Relaxed structures from a DFT study of Zr on B's site at the coherent twin boundary on (111) in BAs (F-43m); a rotation twin

They can include metastable forms, forms that only their symmetry keeps from distorting, and reference structures, such as a clean host or a free molecule. Many lattices were held, and may come from another functional. Learned potentials proposed many of the starting structures, and made any amorphous part.

A periodic cell with the fault and a point defect at one site (144 As, 143 B and 1 Zr atoms, charge +1), relaxed in r2SCAN:
288
Lattice="10.1538 -5.8623 0 0 11.7246 0 0 0 33.2042" pbc="T T T"
As 8.428 -2.913 2.03
As 5.109 2.949 2.03
As 1.691 8.755 2.03
As 3.407 -0.014 2.074
As 6.77 0.004 2.05
As 10.149 -0.002 2.05
As 8.464 2.928 2.05
As 1.691 2.958 2.074
As 10.13 5.849 2.075
As 3.388 5.861 2.05
As 6.767 5.866 2.05
As 5.073 8.79 2.05
B 3.443 1.988 2.75
B 10.095 -3.874 2.75
B 5.094 -0.987 2.761
B 8.455 -0.966 2.751
B 10.146 1.943 2.752
B 6.781 1.953 2.751
B 1.692 4.905 2.761
B 5.082 4.896 2.752
B 8.444 4.875 2.761
B 3.391 7.805 2.752
B 6.756 7.816 2.752
B 1.692 10.679 2.75
Zr 1.692 0.977 4.511
As 9.766 -3.685 4.837
As 5.083 -0.981 4.829
As 8.412 -0.918 4.827
As 10.127 1.883 4.827
As 6.844 1.967 4.827
As 3.772 2.178 4.837
As 1.692 4.893 4.829
As 5.125 4.944 4.827
As 8.454 4.881 4.829
As 3.411 7.745 4.827
As 6.694 7.829 4.827
As 1.692 10.301 4.837
B 6.764 -1.951 5.527
B 10.092 -1.825 5.547
B 5.219 0.966 5.547
B 8.461 0.977 5.533
B 10.072 3.791 5.547
B 6.774 3.911 5.527
B 3.445 4.037 5.547
B 1.692 6.833 5.527
B 5.077 6.84 5.533
B 8.319 6.828 5.547
B 3.466 9.653 5.547
As 1.692 0.977 7.403
As 6.767 -1.953 7.598
As 10.147 -1.939 7.603
As 5.093 0.976 7.603
As 8.462 0.977 7.602
As 3.392 3.923 7.603
As 6.772 3.91 7.598
As 10.145 3.895 7.603
As 1.693 6.837 7.598
As 5.077 6.84 7.602
As 8.446 6.838 7.603
As 3.394 9.757 7.603
B 0.02 0.011 8.227
B 3.366 0.011 8.227
B 1.693 2.909 8.227
B 5.084 -2.935 8.296
B 8.457 -2.928 8.283
B 6.777 -0.003 8.295
B 5.082 2.934 8.283
B 8.456 2.927 8.296
B 0 5.87 8.296
B 3.386 5.87 8.296
B 6.763 5.86 8.296
B 1.693 8.788 8.283
As 0.009 0.005 10.341
As 3.377 0.005 10.341
As 1.693 2.922 10.341
As 5.079 -2.931 10.383
As 8.461 -2.93 10.375
As 6.771 -0.001 10.383
As 5.079 2.932 10.375
As 8.46 2.931 10.383
As 0.001 5.864 10.383
As 3.385 5.865 10.383
As 6.769 5.862 10.383
As 1.693 8.792 10.375
B 1.693 0.977 11.049
B 8.468 -4.887 11.058
B 6.771 -1.954 11.073
B 3.384 -1.947 11.058
B 5.071 0.975 11.058
B 8.462 0.977 11.075
B 0.006 3.904 11.058
B 3.38 3.904 11.058
B 6.769 3.908 11.073
B 1.693 6.841 11.073
B 5.077 6.84 11.075
B 0.002 9.777 11.058
As 8.466 -4.886 13.13
As 6.771 -1.954 13.139
As 3.385 -1.95 13.13
As 1.693 0.977 13.123
As 5.074 0.976 13.13
As 8.462 0.977 13.14
As 0.004 3.906 13.13
As 3.382 3.906 13.13
As 6.769 3.908 13.139
As 1.693 6.841 13.139
As 5.078 6.84 13.14
As 0.002 9.775 13.13
B 6.773 -3.909 13.823
B 1.693 -0.974 13.819
B 5.077 -0.976 13.822
B 8.465 -0.979 13.823
B 0.003 1.953 13.819
B 3.383 1.953 13.819
B 6.767 1.953 13.823
B 1.693 4.885 13.822
B 5.075 4.884 13.823
B 8.463 4.886 13.822
B 0.001 7.82 13.823
B 3.385 7.82 13.823
As 6.772 -3.909 15.895
As 1.693 -0.975 15.893
As 5.077 -0.976 15.894
As 8.464 -0.978 15.895
As 0.002 1.954 15.893
As 3.384 1.954 15.893
As 6.768 1.954 15.895
As 1.693 4.885 15.894
As 5.076 4.885 15.895
As 8.463 4.886 15.895
As 0.001 7.819 15.895
As 3.385 7.819 15.895
B 5.078 -2.931 16.583
B 8.464 -2.932 16.584
B 0.001 0 16.584
B 3.385 0 16.583
B 6.77 -0.001 16.583
B 1.693 2.931 16.583
B 5.076 2.931 16.584
B 8.462 2.931 16.583
B 0.001 5.863 16.583
B 3.385 5.863 16.583
B 6.77 5.862 16.583
B 1.693 8.795 16.584
As 5.078 -2.931 18.656
As 8.463 -2.931 18.656
As 0.001 0 18.656
As 3.385 0 18.656
As 6.77 0 18.656
As 1.693 2.931 18.656
As 5.077 2.931 18.656
As 8.462 2.931 18.656
As 0.001 5.863 18.656
As 3.385 5.863 18.656
As 6.77 5.862 18.656
As 1.693 8.794 18.656
B 8.462 -4.886 19.346
B 3.385 -1.954 19.346
B 6.77 -1.954 19.346
B 1.693 0.977 19.346
B 5.077 0.977 19.346
B 8.462 0.977 19.346
B 0.001 3.908 19.346
B 3.385 3.908 19.346
B 6.769 3.908 19.346
B 1.693 6.84 19.346
B 5.077 6.839 19.346
B 0 9.771 19.346
As 8.462 -4.886 21.418
As 3.385 -1.954 21.418
As 6.77 -1.955 21.418
As 1.692 0.977 21.418
As 5.077 0.977 21.418
As 8.462 0.977 21.418
As 0 3.908 21.418
As 3.385 3.908 21.418
As 6.769 3.908 21.418
As 1.692 6.839 21.418
As 5.077 6.839 21.418
As 0 9.77 21.418
B 6.769 -3.909 22.108
B 1.692 -0.978 22.108
B 5.077 -0.978 22.108
B 8.462 -0.978 22.108
B 0 1.954 22.108
B 3.385 1.954 22.108
B 6.769 1.954 22.108
B 1.692 4.885 22.108
B 5.077 4.885 22.108
B 8.461 4.885 22.108
B 0 7.816 22.108
B 3.384 7.816 22.108
As 6.769 -3.909 24.179
As 1.692 -0.978 24.179
As 5.077 -0.978 24.179
As 8.462 -0.978 24.179
As 0 1.953 24.179
As 3.384 1.953 24.179
As 6.769 1.953 24.179
As 1.692 4.885 24.179
As 5.077 4.885 24.179
As 8.461 4.884 24.18
As 0 7.816 24.179
As 3.384 7.816 24.179
B 5.077 -2.932 24.871
B 8.461 -2.932 24.871
B 0 -0.001 24.87
B 3.384 -0.001 24.87
B 6.769 -0.001 24.871
B 1.692 2.93 24.87
B 5.076 2.93 24.871
B 8.461 2.93 24.871
B 0 5.862 24.871
B 3.384 5.862 24.871
B 6.769 5.861 24.871
B 1.692 8.793 24.871
As 8.461 -2.933 26.965
As 3.384 -0.001 26.963
As 6.769 -0.001 26.964
As 1.692 2.93 26.963
As 5.076 2.93 26.965
As 8.46 2.93 26.965
As -0.001 5.862 26.965
As 3.384 5.862 26.965
As 6.768 5.861 26.964
As 1.692 8.793 26.965
As 5.077 8.792 26.965
As 0 11.724 26.963
B 1.692 -0.977 27.66
B 5.076 -0.978 27.659
B 8.462 -0.978 27.661
B 0 1.953 27.66
B 3.383 1.953 27.66
B 6.768 1.952 27.661
B 1.692 4.883 27.659
B 5.075 4.884 27.661
B 8.462 4.885 27.659
B -0.001 7.816 27.661
B 3.384 7.816 27.661
B 6.769 7.815 27.661
As 1.691 -0.977 29.729
As 5.074 -0.977 29.726
As 8.461 -0.978 29.729
As 0 1.953 29.729
As 3.383 1.953 29.729
As 6.768 1.953 29.729
As 10.153 1.954 29.73
As 1.691 4.882 29.726
As 5.076 4.884 29.729
As 8.462 4.885 29.726
As 3.384 7.816 29.73
As 6.769 7.815 29.729
B 8.463 -4.887 30.42
B 3.383 -1.952 30.42
B 6.766 -1.954 30.415
B 1.691 0.976 30.422
B 5.073 0.975 30.42
B 8.461 0.976 30.42
B 0.001 3.905 30.42
B 3.381 3.906 30.42
B 6.771 3.909 30.415
B 1.691 6.835 30.415
B 5.076 6.838 30.42
B -0.001 9.772 30.42
As 8.459 -4.884 32.495
As 6.76 -1.951 32.483
As 10.15 -1.955 32.494
As 1.691 0.976 32.499
As 5.077 0.978 32.494
As 8.46 0.976 32.491
As 3.386 3.907 32.494
As 6.776 3.912 32.483
As 1.691 6.829 32.483
As 5.076 6.838 32.491
As 0 9.768 32.494
As 3.382 9.768 32.494
B 8.45 -2.926 33.171
B 0.004 0.002 33.189
B 3.378 0.002 33.189
B 6.767 0 33.183
B 10.153 -0.003 33.183
B 1.691 2.924 33.189
B 5.087 2.937 33.171
B 8.463 2.931 33.183
B 3.384 5.86 33.183
B 6.77 5.863 33.184
B 1.691 8.78 33.171
B 5.074 8.793 33.183

A periodic cell with the fault and a point defect at one site (144 As, 143 B and 1 Zr atoms, charge +1), relaxed in r2SCAN:
288
Lattice="10.1538 -5.8623 0 0 11.7246 0 0 0 33.2042" pbc="T T T"
As 8.428 -2.91 1.976
As 3.398 -0.006 2.025
As 6.77 0.005 2.031
As 10.152 -0.002 2.031
As 1.694 2.946 2.025
As 8.467 2.931 2.031
As 5.114 2.953 1.976
As 3.389 5.86 2.031
As 6.772 5.868 2.031
As 10.144 5.857 2.025
As 1.694 8.753 1.975
As 5.074 8.793 2.031
B 10.112 -3.881 2.645
B 3.43 1.981 2.645
B 1.694 10.697 2.644
B 6.764 -3.905 2.727
B 5.084 -0.979 2.731
B 8.458 -0.971 2.727
B 6.778 1.958 2.727
B 1.694 4.893 2.731
B 5.084 4.892 2.727
B 8.458 4.884 2.731
B 0 7.81 2.727
B 3.388 7.81 2.727
As 9.825 -3.715 4.676
As 3.718 2.149 4.676
As 1.694 10.359 4.672
As 5.086 -0.98 4.807
As 8.428 -0.933 4.812
As 10.135 1.903 4.812
As 6.825 1.964 4.813
As 1.694 4.895 4.807
As 5.114 4.93 4.813
As 8.456 4.882 4.806
As 3.407 7.766 4.813
As 6.717 7.827 4.812
B 6.768 -1.951 5.515
B 10.115 -1.868 5.52
Zr 1.695 0.972 5.454
B 5.171 0.972 5.519
B 8.463 0.978 5.517
B 10.103 3.832 5.519
B 6.774 3.911 5.516
B 3.427 3.994 5.52
B 1.694 6.838 5.515
B 5.079 6.841 5.517
B 8.371 6.834 5.519
B 3.439 9.694 5.519
As 8.453 -4.878 7.601
As 6.766 -1.95 7.592
As 10.145 -1.946 7.601
As 5.089 0.984 7.601
As 8.463 0.978 7.592
As 3.397 3.917 7.601
As 6.775 3.912 7.592
As 1.694 6.835 7.592
As 5.079 6.841 7.592
As 0.002 9.76 7.601
As 3.386 9.76 7.601
As 1.694 0.98 7.927
B 5.081 -2.934 8.291
B 8.457 -2.926 8.293
B 6.776 0.002 8.291
B 5.085 2.936 8.293
B 8.462 2.929 8.292
B -0.001 5.868 8.292
B 3.389 5.868 8.292
B 6.767 5.864 8.292
B 1.694 8.787 8.293
B 3.433 -0.025 8.355
B 1.695 2.987 8.356
B 10.11 5.837 8.355
As 5.083 -2.933 10.388
As 8.464 -2.93 10.39
As 3.414 -0.014 10.439
As 6.776 0 10.388
As 5.079 2.932 10.391
As 8.46 2.929 10.388
As 1.695 2.964 10.439
As 10.129 5.848 10.439
As 0.001 5.869 10.388
As 3.388 5.869 10.388
As 6.767 5.863 10.388
As 1.695 8.795 10.39
B 6.772 -1.953 11.082
B 10.145 -1.941 11.099
B 1.695 0.979 11.094
B 5.095 0.981 11.099
B 8.464 0.978 11.083
B 3.397 3.922 11.099
B 6.77 3.909 11.082
B 10.151 3.895 11.099
B 1.694 6.842 11.082
B 5.079 6.841 11.083
B 8.448 6.844 11.099
B 3.392 9.757 11.099
As 8.457 -4.881 13.163
As 6.771 -1.953 13.152
As 10.15 -1.948 13.162
As 1.695 0.978 13.161
As 5.086 0.981 13.162
As 8.464 0.978 13.153
As 3.393 3.914 13.162
As 6.773 3.91 13.152
As 1.695 6.84 13.152
As 5.079 6.841 13.153
As 0.002 9.764 13.163
As 3.388 9.764 13.162
B 6.767 -3.905 13.844
B 1.695 -0.979 13.842
B 5.08 -0.976 13.841
B 8.46 -0.974 13.844
B 0 1.957 13.842
B 3.39 1.957 13.842
B 6.776 1.958 13.844
B 1.695 4.887 13.841
B 5.084 4.889 13.844
B 8.463 4.886 13.841
B 0.002 7.812 13.844
B 3.387 7.813 13.844
As 6.77 -3.906 15.912
As 1.695 -0.977 15.911
As 5.081 -0.976 15.911
As 8.462 -0.975 15.912
As 0.002 1.955 15.911
As 3.388 1.955 15.911
As 6.774 1.956 15.912
As 1.695 4.887 15.911
As 5.082 4.887 15.912
As 8.464 4.886 15.911
As 0.003 7.815 15.912
As 3.387 7.815 15.912
B 5.078 -2.93 16.598
B 8.463 -2.93 16.597
B 0.003 0.001 16.596
B 3.388 0.001 16.596
B 6.771 0.002 16.598
B 1.695 2.932 16.596
B 5.081 2.933 16.597
B 8.465 2.932 16.598
B 0.002 5.862 16.598
B 3.388 5.862 16.598
B 6.773 5.864 16.598
B 1.695 8.793 16.597
As 5.079 -2.931 18.666
As 8.464 -2.931 18.666
As 0.003 0 18.665
As 3.387 0 18.665
As 6.771 0.001 18.666
As 1.695 2.931 18.665
As 5.08 2.932 18.666
As 8.464 2.932 18.666
As 0.003 5.862 18.666
As 3.387 5.862 18.666
As 6.772 5.863 18.666
As 1.695 8.793 18.666
B 8.464 -4.885 19.352
B 3.387 -1.954 19.352
B 6.771 -1.954 19.352
B 1.695 0.977 19.351
B 5.079 0.977 19.352
B 8.464 0.977 19.352
B 0.002 3.908 19.352
B 3.387 3.908 19.352
B 6.772 3.908 19.352
B 1.695 6.839 19.352
B 5.079 6.839 19.352
B 0.002 9.771 19.352
As 8.464 -4.885 21.42
As 3.387 -1.954 21.42
As 6.771 -1.954 21.42
As 1.695 0.978 21.42
As 5.079 0.978 21.42
As 8.464 0.978 21.42
As 0.002 3.908 21.42
As 3.387 3.908 21.42
As 6.772 3.909 21.42
As 1.695 6.84 21.42
As 5.079 6.84 21.42
As 0.002 9.771 21.42
B 6.771 -3.908 22.107
B 1.694 -0.977 22.106
B 5.079 -0.977 22.106
B 8.464 -0.977 22.106
B 0.002 1.954 22.106
B 3.387 1.954 22.106
B 6.771 1.954 22.106
B 1.694 4.885 22.106
B 5.079 4.885 22.106
B 8.464 4.886 22.107
B 0.002 7.817 22.107
B 3.387 7.817 22.106
As 6.771 -3.907 24.173
As 1.694 -0.976 24.173
As 5.079 -0.976 24.174
As 8.464 -0.976 24.173
As 0.002 1.955 24.173
As 3.387 1.955 24.173
As 6.771 1.955 24.173
As 1.694 4.886 24.174
As 5.079 4.886 24.173
As 8.464 4.886 24.174
As 0.002 7.817 24.174
As 3.386 7.817 24.173
B 5.079 -2.931 24.861
B 8.463 -2.931 24.862
B 0.002 0.001 24.861
B 3.386 0.001 24.861
B 6.771 0.001 24.861
B 1.694 2.931 24.861
B 5.079 2.932 24.862
B 8.463 2.932 24.861
B 0.002 5.863 24.861
B 3.387 5.863 24.861
B 6.771 5.863 24.862
B 1.694 8.794 24.862
As 5.078 -2.93 26.951
As 8.463 -2.93 26.953
As 0.002 0.001 26.95
As 3.385 0.001 26.95
As 6.77 0.001 26.951
As 1.694 2.931 26.95
As 5.078 2.932 26.953
As 8.463 2.932 26.951
As 0.001 5.863 26.951
As 3.386 5.863 26.951
As 6.771 5.863 26.951
As 1.694 8.794 26.953
B 6.77 -3.907 27.645
B 1.694 -0.976 27.646
B 5.077 -0.975 27.641
B 8.463 -0.976 27.645
B 0.002 1.955 27.646
B 3.386 1.955 27.646
B 6.771 1.955 27.645
B 1.694 4.884 27.64
B 5.079 4.887 27.645
B 8.465 4.887 27.641
B 0.001 7.817 27.645
B 3.386 7.817 27.645
As 6.769 -3.906 29.71
As 1.694 -0.976 29.712
As 5.075 -0.974 29.702
As 8.461 -0.975 29.71
As 0.001 1.955 29.712
As 3.386 1.955 29.711
As 6.772 1.956 29.71
As 1.694 4.883 29.702
As 5.08 4.887 29.71
As 8.466 4.888 29.703
As 0.001 7.816 29.71
As 3.386 7.816 29.71
B 8.462 -4.885 30.396
B 3.387 -1.953 30.396
B 6.764 -1.949 30.389
B 1.694 0.978 30.403
B 5.079 0.977 30.396
B 8.463 0.978 30.401
B 0.002 3.91 30.396
B 3.386 3.91 30.396
B 6.778 3.913 30.389
B 1.694 6.832 30.389
B 5.078 6.84 30.401
B 0.001 9.771 30.396
As 8.459 -4.882 32.464
As 10.152 -1.951 32.464
As 6.757 -1.945 32.453
As 1.694 0.978 32.474
As 5.082 0.98 32.464
As 8.463 0.978 32.472
As 3.39 3.911 32.464
As 6.784 3.917 32.453
As 1.694 6.825 32.453
As 5.078 6.84 32.472
As 0.001 9.767 32.464
As 3.386 9.767 32.464
B 8.443 -2.918 33.126
B 5.099 2.944 33.126
B 1.694 8.771 33.125
B 5.076 -2.929 33.161
B 3.389 0 33.157
B 6.769 0.003 33.161
B 1.694 2.936 33.157
B 8.465 2.933 33.161
B 0.001 5.861 33.16
B 3.387 5.861 33.161
B 6.772 5.865 33.161
B 10.153 5.862 33.157

A periodic cell with the fault and a point defect at one site (144 As, 143 B and 1 Zr atoms, charge +1), relaxed in r2SCAN:
288
Lattice="10.1538 -5.8623 0 0 11.7246 0 0 0 33.2042" pbc="T T T"
As 10.147 -5.851 2.017
As 5.065 -2.911 2.031
As 8.412 -2.882 1.952
As 3.39 0.012 2.017
As 6.766 0.024 2.029
As 1.691 2.954 2.014
As 5.125 2.98 1.952
As 8.471 2.951 2.031
As -0.001 5.891 2.034
As 3.384 5.891 2.034
As 6.771 5.886 2.029
As 1.692 8.841 2.053
B 10.087 -3.87 2.586
B 3.45 1.993 2.586
B 6.754 -3.887 2.72
B 5.08 -0.96 2.73
B 8.459 -0.952 2.716
B 6.783 1.975 2.721
B 1.692 4.901 2.709
B 5.079 4.911 2.716
B 8.457 4.902 2.73
B 0.011 7.846 2.739
B 3.373 7.846 2.738
B 1.692 -0.919 2.77
As 9.758 -3.834 4.583
As 3.779 2.028 4.583
As 5.083 -0.982 4.809
As 8.443 -0.939 4.799
As 6.851 1.962 4.81
As 1.692 4.89 4.779
As 5.094 4.924 4.799
As 8.454 4.88 4.809
As 6.686 7.824 4.809
As 0.029 7.852 4.816
As 3.354 7.852 4.816
As 1.692 -0.797 4.871
B 6.766 -1.955 5.512
B 3.356 -1.901 5.52
B 10.102 -1.942 5.477
B 5.218 0.948 5.515
B 8.513 1.003 5.508
B 3.436 3.92 5.477
B 6.771 3.907 5.512
B 8.318 6.81 5.514
B 1.691 6.851 5.516
B 5.023 6.865 5.508
B 0.027 9.824 5.52
Zr 1.692 1.917 5.82
As 6.761 -1.979 7.588
As 10.132 -1.999 7.595
As 5.089 0.95 7.598
As 8.468 0.949 7.583
As 3.405 3.864 7.595
As 6.777 3.883 7.588
As 10.146 3.873 7.6
As 1.692 6.817 7.587
As 5.069 6.812 7.583
As 8.448 6.812 7.597
As 3.391 9.736 7.6
As 1.692 0.782 7.961
B 8.442 -2.968 8.293
B 6.779 -0.029 8.288
B 1.692 2.873 8.341
B 5.095 2.895 8.293
B 8.463 2.894 8.29
B 0.008 5.836 8.281
B 3.376 5.836 8.281
B 6.759 5.833 8.288
B 1.692 8.768 8.296
B 5.075 8.756 8.29
B 3.463 -0.087 8.397
B 10.075 5.776 8.397
As 8.458 -2.966 10.391
As 6.777 -0.033 10.387
As 1.692 2.901 10.427
As 5.08 2.896 10.391
As 8.459 2.894 10.388
As 0.002 5.83 10.381
As 3.382 5.83 10.381
As 6.761 5.829 10.387
As 1.692 8.765 10.394
As 5.079 8.756 10.388
As 3.425 -0.055 10.466
As 10.113 5.808 10.466
B 6.769 -1.987 11.082
B 10.147 -1.983 11.086
B 1.692 0.931 11.106
B 5.1 0.949 11.111
B 8.464 0.942 11.08
B 3.391 3.88 11.086
B 6.769 3.876 11.082
B 10.145 3.855 11.112
B 1.692 6.808 11.078
B 5.074 6.805 11.08
B 8.437 6.811 11.111
B 3.392 9.717 11.112
As 6.768 -1.983 13.153
As 10.151 -1.982 13.156
As 1.692 0.945 13.17
As 8.464 0.947 13.152
As 5.089 0.953 13.17
As 3.387 3.88 13.156
As 6.77 3.88 13.153
As 10.152 3.868 13.171
As 1.692 6.809 13.151
As 5.075 6.809 13.152
As 8.45 6.815 13.17
As 3.387 9.731 13.171
B 10.15 -3.935 13.845
B 5.079 -1.006 13.845
B 8.46 -1.005 13.84
B 3.388 1.927 13.845
B 6.777 1.929 13.848
B 1.692 4.857 13.838
B 5.079 4.857 13.841
B 8.459 4.857 13.845
B 0 7.781 13.848
B 3.384 7.781 13.848
B 6.761 7.791 13.848
B 1.692 10.713 13.848
As 10.153 -3.93 15.914
As 5.078 -1.001 15.914
As 8.461 -1 15.911
As 3.386 1.932 15.914
As 6.774 1.933 15.915
As 1.692 4.862 15.91
As 5.077 4.862 15.911
As 8.461 4.862 15.914
As 0.001 7.789 15.915
As 3.384 7.789 15.915
As 6.765 7.795 15.915
As 1.693 10.722 15.916
B 8.46 -2.953 16.598
B 3.386 -0.022 16.598
B 6.77 -0.022 16.599
B 1.692 2.909 16.598
B 5.079 2.91 16.598
B 8.464 2.909 16.601
B 0 5.838 16.599
B 3.385 5.838 16.6
B 6.768 5.84 16.599
B 1.693 8.769 16.6
B 5.075 8.771 16.601
B 0 11.702 16.598
As 8.461 -2.947 18.667
As 3.385 -0.016 18.667
As 6.77 -0.016 18.668
As 1.693 2.915 18.667
As 5.078 2.915 18.667
As 8.463 2.915 18.669
As 0 5.845 18.668
As 3.385 5.845 18.668
As 6.769 5.846 18.668
As 1.693 8.776 18.668
As 5.076 8.777 18.669
As 0 11.709 18.667
B 6.769 -1.969 19.354
B 1.693 0.962 19.353
B 5.078 0.962 19.353
B 8.462 0.962 19.354
B 0 3.892 19.354
B 3.385 3.892 19.354
B 6.77 3.893 19.354
B 1.693 6.823 19.354
B 5.077 6.824 19.354
B 8.462 6.824 19.353
B 0.001 9.756 19.354
B 3.384 9.756 19.354
As 6.77 -1.963 21.422
As 1.693 0.968 21.422
As 5.078 0.968 21.422
As 8.462 0.968 21.422
As 0.001 3.899 21.422
As 3.385 3.899 21.422
As 6.77 3.899 21.422
As 1.693 6.83 21.422
As 5.077 6.83 21.422
As 8.462 6.83 21.422
As 0.001 9.762 21.422
As 3.385 9.762 21.422
B 5.077 -0.985 22.108
B 8.462 -0.985 22.108
B 0 1.946 22.108
B 3.385 1.946 22.108
B 6.77 1.946 22.108
B 1.693 4.877 22.108
B 5.077 4.877 22.108
B 8.462 4.877 22.108
B 0.001 7.808 22.108
B 3.385 7.809 22.108
B 6.77 7.809 22.108
B 1.693 10.74 22.108
As 5.077 -0.979 24.175
As 8.462 -0.979 24.175
As 0.001 1.953 24.175
As 3.385 1.953 24.175
As 6.77 1.952 24.175
As 1.693 4.884 24.175
As 5.077 4.883 24.175
As 8.463 4.883 24.175
As 0.001 7.815 24.175
As 3.385 7.815 24.175
As 6.77 7.815 24.175
As 1.693 10.746 24.174
B 5.077 -2.932 24.862
B 8.462 -2.932 24.863
B 0.001 0 24.862
B 3.384 0 24.862
B 6.77 -0.001 24.862
B 1.693 2.931 24.864
B 5.077 2.93 24.863
B 8.462 2.93 24.862
B 0 5.862 24.863
B 3.385 5.862 24.863
B 6.77 5.861 24.862
B 1.693 8.793 24.864
As 5.076 -2.925 26.952
As 8.462 -2.925 26.953
As 0.002 0.008 26.95
As 3.383 0.008 26.95
As 6.769 0.006 26.951
As 1.693 2.939 26.954
As 5.077 2.938 26.953
As 8.463 2.937 26.952
As 0 5.869 26.952
As 3.385 5.869 26.952
As 6.77 5.869 26.951
As 1.693 8.8 26.954
B 6.768 -3.901 27.644
B 1.693 -0.969 27.645
B 5.074 -0.968 27.64
B 8.462 -0.969 27.645
B 0.001 1.962 27.646
B 3.385 1.962 27.646
B 6.771 1.961 27.644
B 1.693 4.895 27.646
B 5.078 4.894 27.645
B 8.465 4.894 27.64
B 0.001 7.824 27.647
B 3.385 7.824 27.647
As 6.767 -3.894 29.708
As 1.692 -0.964 29.711
As 5.071 -0.961 29.701
As 8.459 -0.962 29.709
As 0 1.969 29.712
As 3.384 1.969 29.712
As 6.772 1.969 29.709
As 1.692 4.903 29.711
As 5.079 4.9 29.709
As 8.467 4.902 29.701
As 0 7.829 29.712
As 3.384 7.829 29.712
B 8.46 -4.871 30.394
B 3.383 -1.94 30.398
B 6.758 -1.934 30.384
B 1.692 0.991 30.4
B 5.078 0.992 30.394
B 8.462 0.992 30.401
B 0 3.926 30.396
B 3.384 3.926 30.396
B 6.78 3.928 30.384
B 1.692 6.857 30.406
B 5.076 6.854 30.401
B 0.001 9.784 30.398
As 6.749 -1.925 32.445
As 6.788 3.938 32.445
As 8.457 -4.862 32.461
As 3.382 -1.936 32.467
As 10.149 -1.928 32.463
As 1.692 0.994 32.469
As 5.08 1 32.461
As 8.461 0.997 32.472
As 3.388 3.934 32.463
As 1.692 6.865 32.48
As 5.076 6.859 32.472
As 0.002 9.788 32.467
B 8.433 -2.894 33.11
B 1.692 2.953 33.149
B 5.105 2.968 33.11
B 10.149 -5.846 33.152
B 5.071 -2.91 33.16
B 3.388 0.017 33.152
B 6.767 0.022 33.158
B 8.467 2.952 33.16
B 0 5.886 33.165
B 3.384 5.886 33.165
B 6.771 5.884 33.158
B 1.692 8.823 33.176
